DFT results

At the PBEsol on HSE06 geometries level, a pair made of a Zn-site vacancy and substitutional Sn on the Ga site in IGZO (P2/m, #10) (Ga and Zn ordered in rows, charge 0, spin 1/2, about C1 symmetry, nucleus: In with 6 O at 2.13 to 2.22 Å, 2.22 Å from the atom with the most spin, the lower in isotropic coupling's size of 2 such) (remark: this charge is never the stable one; the isotropic part lacks core polarization) shows a Fermi contact hyperfine parameter a of ¹¹⁵In of -131 MHz and an axial hyperfine parameter b for indium-115 (with A∥ = a + 2b) of 0.94 MHz.